Computed values

tetragonal Pd₂AuAl₂ (P4/mbm) / r2SCAN meta-GGA / mean Bader basin volume (Pd): 21.3 Å³ / mean Bader basin volume (Au): 20.4 Å³ / mean Bader basin volume (Al): 6.6 Å³
cubic Fe₆NiGaN₂ (Fm3̄m) / r2SCAN meta-GGA / mean Bader basin volume (Fe): 10.6 Å³ / mean Bader basin volume (Ni): 13.5 Å³ / mean Bader basin volume (Ga): 14.6 Å³ / mean Bader basin volume (N): 8.2 Å³
CrZn4 (I4/m) / r2SCAN meta-GGA / mean Bader basin volume (Cr): 13.0 Å³ / mean Bader basin volume (Zn): 14.7 Å³
monoclinic K₂Cu₂MgSe₄ (C2/m) / r2SCAN meta-GGA / mean Bader basin volume (K): 21.1 Å³ / mean Bader basin volume (Cu): 13.5 Å³ / mean Bader basin volume (Mg): 6.2 Å³ / mean Bader basin volume (Se): 34.3 Å³
La2Ag3Zn2 (Cmcm) / r2SCAN meta-GGA / mean Bader basin volume (La): 24.2 Å³ / mean Bader basin volume (Ag): 25.5 Å³ / mean Bader basin volume (Zn): 18.2 Å³
MgAu2In (Pmmn) / r2SCAN meta-GGA / mean Bader basin volume (Mg): 5.9 Å³ / mean Bader basin volume (Au): 25.2 Å³ / mean Bader basin volume (In): 18.1 Å³
tetragonal Cu₂MgAsSe₄ (I4̄2m) / r2SCAN meta-GGA / mean Bader basin volume (Cu): 15.3 Å³ / mean Bader basin volume (Mg): 7.1 Å³ / mean Bader basin volume (As): 21.5 Å³ / mean Bader basin volume (Se): 32.1 Å³
orthorhombic CaSbS₃ (Pnma) / r2SCAN meta-GGA / mean Bader basin volume (Ca): 14.0 Å³ / mean Bader basin volume (Sb): 17.6 Å³ / mean Bader basin volume (S): 26.1 Å³
tetragonal KBaAmO₄ (I4mm) / r2SCAN meta-GGA / mean Bader basin volume (K): 19.6 Å³ / mean Bader basin volume (Ba): 25.8 Å³ / mean Bader basin volume (Am): 14.2 Å³ / mean Bader basin volume (O): 16.1 Å³
orthorhombic SrRh₂Al₈ (Pbam) / r2SCAN meta-GGA / mean Bader basin volume (Sr): 18.2 Å³ / mean Bader basin volume (Rh): 36.5 Å³ / mean Bader basin volume (Al): 12.8 Å³
tetragonal PdPtIn₂ (P4/mmm) / r2SCAN meta-GGA / mean Bader basin volume (Pd): 18.2 Å³ / mean Bader basin volume (Pt): 21.1 Å³ / mean Bader basin volume (In): 15.4 Å³
Tl2Ga2Sb2O7 (P-3m1) / r2SCAN meta-GGA / mean Bader basin volume (Tl): 28.6 Å³ / mean Bader basin volume (Ga): 9.1 Å³ / mean Bader basin volume (Sb): 26.7 Å³ / mean Bader basin volume (O): 16.4 Å³
monoclinic Ba₂ScMg₂Bi₄ (C2/m) / r2SCAN+rVV10 / mean Bader basin volume (Ba): 29.6 Å³ / mean Bader basin volume (Sc): 14.1 Å³ / mean Bader basin volume (Mg): 7.8 Å³ / mean Bader basin volume (Bi): 50.6 Å³
tetragonal ZrPt₂Au (I4̄m2) / r2SCAN meta-GGA / mean Bader basin volume (Zr): 12.0 Å³ / mean Bader basin volume (Pt): 18.7 Å³ / mean Bader basin volume (Au): 18.0 Å³
tetragonal CrGeNbO₆ (P4₂nm) / r2SCAN+U / mean Bader basin volume (Cr): 7.8 Å³ / mean Bader basin volume (Ge): 6.0 Å³ / mean Bader basin volume (Nb): 8.8 Å³ / mean Bader basin volume (O): 11.8 Å³
monoclinic C₇H₆CdN₄S₂ (P2₁/c) / r2SCAN+rVV10 / mean Bader basin volume (Cd): 15.4 Å³ / mean Bader basin volume (C): 9.9 Å³ / mean Bader basin volume (N): 16.8 Å³ / mean Bader basin volume (H): 5.9 Å³ / mean Bader basin volume (S): 29.0 Å³
orthorhombic Sr₂Pd₅Si₄ (Cmce) / r2SCAN meta-GGA / mean Bader basin volume (Sr): 18.9 Å³ / mean Bader basin volume (Pd): 20.9 Å³ / mean Bader basin volume (Si): 16.4 Å³
monoclinic TaCoB (P2₁/m) / r2SCAN meta-GGA / mean Bader basin volume (Ta): 12.0 Å³ / mean Bader basin volume (Co): 10.7 Å³ / mean Bader basin volume (B): 9.8 Å³
tetragonal HgGeSb₂ (I4̄2d) / r2SCAN+rVV10 / mean Bader basin volume (Hg): 31.0 Å³ / mean Bader basin volume (Ge): 25.1 Å³ / mean Bader basin volume (Sb): 33.9 Å³
monoclinic Ti₅Rh₆Ge (P2/m) / r2SCAN meta-GGA / mean Bader basin volume (Ti): 9.6 Å³ / mean Bader basin volume (Rh): 18.8 Å³ / mean Bader basin volume (Ge): 13.4 Å³
C23H28N2O5 (C2) / r2SCAN+rVV10 / mean Bader basin volume (C): 9.2 Å³ / mean Bader basin volume (H): 6.5 Å³ / mean Bader basin volume (O): 16.2 Å³ / mean Bader basin volume (N): 13.8 Å³
rhombohedral Ba₃Ga₂(HPO₃)₆ (R3̄) / r2SCAN meta-GGA / mean Bader basin volume (Ba): 24.1 Å³ / mean Bader basin volume (Ga): 6.7 Å³ / mean Bader basin volume (H): 10.2 Å³ / mean Bader basin volume (P): 3.6 Å³ / mean Bader basin volume (O): 15.3 Å³
Na (Im-3m) / r2SCAN meta-GGA / mean Bader basin volume (Na): 33.4 Å³
rhombohedral Na₃Sc₃TiTe₈ (R3̄m) / r2SCAN+rVV10 / mean Bader basin volume (Na): 9.9 Å³ / mean Bader basin volume (Sc): 11.7 Å³ / mean Bader basin volume (Ti): 11.5 Å³ / mean Bader basin volume (Te): 45.5 Å³
rhombohedral BaAu₆Al (R3̄m) / r2SCAN meta-GGA / mean Bader basin volume (Ba): 25.5 Å³ / mean Bader basin volume (Au): 24.7 Å³ / mean Bader basin volume (Al): 6.4 Å³
orthorhombic dicalcium ferrite (Ca₂Fe₂O₅) (Pnma) / r2SCAN+U / mean Bader basin volume (Ca): 11.7 Å³ / mean Bader basin volume (Fe): 8.7 Å³ / mean Bader basin volume (O): 14.2 Å³
MgAg2Au6 (C2/m) / r2SCAN meta-GGA / mean Bader basin volume (Mg): 6.0 Å³ / mean Bader basin volume (Ag): 17.0 Å³ / mean Bader basin volume (Au): 20.1 Å³
AgScSnTe3 (Cmcm) / r2SCAN+rVV10 / mean Bader basin volume (Ag): 20.6 Å³ / mean Bader basin volume (Sc): 12.3 Å³ / mean Bader basin volume (Sn): 25.1 Å³ / mean Bader basin volume (Te): 35.5 Å³
V7(PO4)6 (P-1) / r2SCAN+U / mean Bader basin volume (V): 9.5 Å³ / mean Bader basin volume (P): 2.7 Å³ / mean Bader basin volume (O): 13.7 Å³
monoclinic Cs₂Er₂NpS₆ (C2/m) / r2SCAN+rVV10 / mean Bader basin volume (Cs): 37.1 Å³ / mean Bader basin volume (Er): 14.9 Å³ / mean Bader basin volume (Np): 19.0 Å³ / mean Bader basin volume (S): 32.6 Å³
orthorhombic Sr₄SnBiO (Cmcm) / r2SCAN+rVV10 / mean Bader basin volume (Sr): 20.9 Å³ / mean Bader basin volume (Sn): 58.3 Å³ / mean Bader basin volume (Bi): 58.2 Å³ / mean Bader basin volume (O): 17.5 Å³
monoclinic C₁₄H₁₈Cl₂N₂S₂ (P2₁/c) / r2SCAN+rVV10 / mean Bader basin volume (C): 10.0 Å³ / mean Bader basin volume (H): 5.4 Å³ / mean Bader basin volume (N): 14.0 Å³ / mean Bader basin volume (S): 25.5 Å³ / mean Bader basin volume (Cl): 36.7 Å³